Computed values

low-density amorphous structure of InGaZnO4 at 5.53 grams per cubic centimetre, O atom (neighbours Ga at 1.91 Å (which has 4 O), Zn at 1.92 Å (2 O), Zn at 2.12 Å (4 O), In at 2.27 Å (6 O); 3.37 Å from the defect) at an O vacancy holding one H (charge 0; as H on metal; the missing O was bonded to 1 In and 2 Zn; nearest metals Zn at 1.5 Å, Zn at 2.2 Å, In at 2.3 Å, Ga at 3.0 Å and Zn at 3.4 Å) by LAK on r2SCAN geometries (remark: a learned potential made the glass; it may ionize in a larger cell; this form is never the stable one in HSE06) => net s spin on the atom (in its PAW sphere) 0.006 electrons, net p spin on the atom (in its PAW sphere) 0.037 electrons